Calculated properties

a thermal average over PBEsol's bands (fitted to HSE06's, with spin-orbit coupling) run on ZnAl2SnAs4 (I-42m), carriers: electrons finished: conduction-band conductivity mass m*_σ based on HSE06 band energies = 0.187 m₀
r2SCAN+rVV10 run on CsMnBi (P4/nmm) finished: theoretical density = 6.25 g/cc, energy above the convex hull of competing phases = -35 meV per atom, cohesive energy per atom = 2.66 eV atom⁻¹
r2SCAN+U run on Zr11VO24 (P1) finished: formation energy = -3.71 eV atom⁻¹
r2SCAN run on HgGa2SiSb4 (I-42m), (100) surface finished: γ_surf = 0.53 J/m2
r2SCAN run on Cs2Ag2Cu2TaVTe8 (P21) finished: electronic dielectric permittivity ε_el (r2SCAN meta-GGA) = 7.17
HSE06 run on Cs2ZnAlAs2I (I-4m2) finished: computed electronic band gap = 1.01 eV
r2SCAN, with a core hole run on BaAu2O4 (I41/a) finished: site-averaged oxygen 1s XPS binding energy calculated with a core hole = 528.68 eV, largest O 1s core-level shift between any two sites = 0.00 eV
PBEsol run on Ag3Cd3In (Ama2), (100) surface finished: γ_surf = 0.68 J/m2
r2SCAN+rVV10 run on ZnGaAl2 (P4/mmm) finished: average volume per atom = 15.7 A^3/atom
r2SCAN run on LiMgAsS4 (I-4) finished: average volume per atom = 23.8 A^3/atom
r2SCAN run on ScCoGe (P-62m) (remark: the magnetic order is undecided) finished: net spin moment = 0.12 μB per atom
r2SCAN+rVV10 run on CuPdSe2Cl (Pnma) finished: net spin moment = 0.00 μB per atom
r2SCAN+rVV10 run on Tb3ZrS6 (Pnnm) finished: bulk modulus K = 92 GPa
r2SCAN's bands fitted to HSE06's (with spin-orbit coupling) run on caesium bismuthide (Fm-3m), temperature: 300, bands: hse06, carriers: electrons, doping: 19 finished: band-gap energy of the bands employed, from HSE06 with spin-orbit coupling (SOC) = 0.54 eV
r2SCAN+U run on Tl4Ni3PdO14 (R-3m) finished: average volume per atom = 10.9 A^3/atom
r2SCAN+U run on Ca2AgNi2V3O12 (I41/acd) finished: bulk modulus K = 116 GPa
r2SCANh run on TiTaO3N (P21) finished: average volume per atom = 10.9 A^3/atom
HSE06 run on MgCdSb4 (C2221) finished: computed electronic band gap = 0.39 eV
r2SCAN+rVV10 run on yttrium(III) sulfide (Pbcn) finished: net spin moment = 0.00 μB per atom
Boltzmann equation in r2SCAN run on AlSi4C4N (R3m), temperature: 300 finished: orientationally averaged κ_lat at 300 K from r2SCAN = 266.6 W/(m·K), lattice contribution to the thermal conductivity along the least conducting axis at 300 K, calculated by solving the BTE with the r²SCAN functional = 189.93 W/(m·K), anisotropy factor κ_lat(max)/κ_lat(min) at T = 300 K from the BTE with the r2SCAN meta-GGA = 1.61, mean relative spectral width of the phonon modes at 300 K from Boltzmann transport theory at the r²SCAN level = 0.15 %, fraction of the phonon thermal conductivity carried by interband tunneling at 300 K (r2SCAN BTE) = 0.20 %
HSE06 run on Cu2Ti3Nb2O12 (C2) finished: formation energy = -2.59 eV atom⁻¹
r2SCAN run on WMoSe2S2 (P-6m2), carriers: electrons, per-atom: 0.05 finished: superconducting critical temperature T_c with 0.05 added electrons per atom in r2SCAN = 15.2 K, r2SCAN superconducting transition temperature from anisotropic theory with 0.05 added electrons per atom = 15.1 K, e-ph coupling parameter for 0.05 excess electrons per atom using the r²SCAN functional = 1.55, logarithmic average phonon frequency ω_log at a doping of 0.05 electrons per atom in r2SCAN = 10.3 meV
r2SCAN+rVV10 run on Cs4Te3S3 (P21/m) finished: max. AOFM for longitudinal acoustic waves = 3520.47 10⁻¹⁵ s³/kg, Brillouin figure (n⁷p²/ρv)_max = 4801.9 10⁻⁹ m² s/kg, orientation-averaged dn/dp = 147.94 10⁻³ per GPa, maximum stress-optic coefficient = 408.3 per TPa
r2SCAN+D4 run on LuIr3Te2 (P-3m1) finished: computed electronic band gap = 0.00 eV
r2SCAN run on MgZr7O15 (P-1) finished: average volume per atom = 11.5 A^3/atom
r2SCAN+U run on MnFe3(PO4)4 (Pc) finished: largest atomic magnetic moment = 3.97 μB, magnetic polarization J = 0.00 T, energy change from FM to the most stable non-FM ordering = -42 meV per magnetic atom
r2SCAN+rVV10 run on stannite Cu2CdSnSe4 (I-42m) finished: formation energy = -0.43 eV atom⁻¹
Boltzmann equation in r2SCAN run on BeGa2O4 (R-3), temperature: 300 finished: BTE-calculated mean phonon thermal conductivity κ_ph at 300 K using the r²SCAN functional = 14.21 W/(m·K), lattice contribution to the thermal conductivity along the least conducting axis at 300 K, calculated by solving the BTE with the r²SCAN functional = 11.58 W/(m·K), anisotropy factor κ_lat(max)/κ_lat(min) at T = 300 K from the BTE with the r2SCAN meta-GGA = 1.68, mean relative spectral width of the phonon modes at 300 K from Boltzmann transport theory at the r²SCAN level = 0.74 %, fraction of the phonon thermal conductivity carried by interband tunneling at 300 K (r2SCAN BTE) = 3.98 %
r2SCAN run on Pd3S8 (R-3) finished: G = 21 GPa, Young's modulus = 58 GPa
r2SCAN+rVV10 run on KNa3Mg2Si2S8 (P422) finished: computed smallest direct gap = 3.33 eV
r2SCAN with the coupling to phonons run on MgPdAs (F-43m), spin-orbit: if heavy finished: Sommerfeld coefficient γ (r2SCAN, SOC-corrected where applicable) = 5.48 mJ/(mol K²)
r2SCAN run on Ti4Os3 (I4/mmm) finished: formation energy = -0.70 eV atom⁻¹